Simulation summary

crystal, symmetry, case, theory, remark, "binding energy of interstitial B to the vacancy (positive if they attract, without zero-point energy) [eV]", "binding energy of interstitial B to the vacancy (positive if they attract, with zero-point energy from r2SCAN) [eV]"
NbAl3, I4/mmm, "B trapped at a vacancy of Nb, B next to 4 Al and 1 Nb", RPBE on rescaled r²SCAN geometries, not checked against measurements; a site further from the vacancy may bind it more, -0.28, -0.24
ditantalum nitride, "P-31m, No. 162", "B at a vacancy trap on the N sublattice, energetically most favorable N site, B adjacent to 6 Ta", r²SCAN+rVV10 on rescaled r²SCAN geometries, "not checked against measurements; the lowest interstitial has a host atom off its site, which may take a high barrier to reach; in the undisturbed crystal it would dissolve less, bind to vacancies more strongly and perhaps move faster", 2.20, 2.20
TiAlN2, I41/amd, "B trapped at a vacancy of N, B next to 3 Ti and 3 Al", r²SCAN+rVV10 on rescaled r²SCAN geometries, not checked against measurements, 6.26, 6.27